Simulation summary

Dy2NiPtO6 (dysprosium nickel platinum oxide) (P21/c, no. 14), temperature: 300; Boltzmann equation in PET-OMat, on a structure that the potential relaxed and DFT didn't; anisotropy factor κ_lat(max)/κ_lat(min) at T = 300 K from the BTE with MLIP force constants: 1.28; MLIP-BTE average phonon linewidth normalized by frequency at 300 K: 3.00 %; wave-like tunneling fraction of κL at 300 K from the Boltzmann transport equation with a machine learning potential: 11.00 %; MLIP-BTE ratio of four-phonon to total scattering for heat-conducting modes at T = 300 K: 12.0 %; MLIP-BTE mean free path Λ50 at 50% thermal conductivity accumulation at 300 K: 31.7 nm